GGA-PBEsol predicts that the (100) TiAu4 surface [I4/m] (9.7 Å film) has a vacuum work function of 5.12 eV.

HSE predicts that the (100) CuSn4 surface [P4/nbm] (12.6 Å film) (remark: doubtful: the cells may differ in a second way, such as a distortion that only some of them made, so their differences needn't come from the stated change) has a vacuum work function of 4.14 eV.

GGA-PBEsol predicts that the (001) Au8Cu surface [I4/mmm] (5.9 Å film) has a vacuum work function of 5.14 eV.

GAM gives the (110) ZrAu2Ga surface [Fm-3m] (9.3 Å film) a vacuum work function of 4.51 eV.

GGA-PBEsol predicts that the (110) YTi2Ru3 surface [P4/mmm] (4.4 Å film) has a vacuum work function of 4.06 eV.

HSE predicts that the (100) UNi2As2 surface [P4/nmm] (8.3 Å film) (remark: doubtful) has a vacuum work function of 4.28 eV.

LDA predicts that the (010) Zr8N2O surface [C2/m] (3.8 Å film) has a vacuum work function of 2.86 eV.

r²SCAN gives the (100) Ag2CuSnSe4 surface [I-42m] (14.2 Å film) a vacuum work function of 5.15 eV.

HSE gives the (110) Hf3RuPd2 surface [P4/mmm] (9.0 Å film) a vacuum work function of 3.99 eV.

HSE predicts that the (11-20) surface of Y2PtTe [R3m] (10.3 Å film) has a vacuum work function of 3.32 eV.

HSEsol predicts that the (010) Fe2Hf3Si4 surface [C2/m] (3.9 Å film) has a vacuum work function of 4.32 eV.

HSE predicts that the (101) Ag5Se4 surface [I4/m] (11.8 Å film) (remark: doubtful: the cells may differ in a second way, such as a distortion that only some of them made, so their differences needn't come from the stated change) has a vacuum work function of 5.54 eV.

r2SCAN+D3(BJ)-ATM gives the (10-11) Rh2ZnSn4 surface [R-3m] (11.1 Å film) a vacuum work function of 4.47 eV.

r²SCAN gives the (110) NbRu5Al4 surface [P4/mmm] (6.4 Å film) a vacuum work function of 4.73 eV.

GGA-PBEsol gives the (101) NbRu3Ge2 surface [P4/mmm] (8.6 Å film) a vacuum work function of 4.47 eV.

r2SCAN+D3(BJ)+SOC gives the (11-20) ZrPdAg surface [P6_3/mmc] (7.1 Å film) a vacuum work function of 3.89 eV.

GGA-PBEsol gives the (010) BaPd2Ga surface [Pmmn] (13.9 Å film) a vacuum work function of 3.56 eV.

r²SCAN gives the (110) Y5RhAu4 surface [P4/mmm] (9.9 Å film) a vacuum work function of 3.35 eV.

HSE gives the (11-20) LaAg2Zn surface [R-3m] (9.1 Å film) a vacuum work function of 3.57 eV.

HSE gives the (100) Ir3Rh surface [I4/mmm] (7.6 Å film) a vacuum work function of 5.64 eV.

r²SCAN gives a (11-20)-cut slab of Co2Ni7 (about 8 Å thick ({211} on the underlying cubic axes), with Fe for the outermost Ni) a vacuum work function of 4.22 eV.

r2SCAN+D3(BJ)-ATM+SOC predicts that the (10-10) Ta2IrAl3 surface [P6_3/mmc] (8.9 Å film) has a vacuum work function of 4.02 eV.

GGA-PBEsol gives the (110) MgHf2Zr surface [P4mm] (4.4 Å film) a vacuum work function of 3.75 eV.

HSE predicts that the (10-10) CaAg2Ga surface [R-3m] (7.8 Å film) has a vacuum work function of 3.55 eV.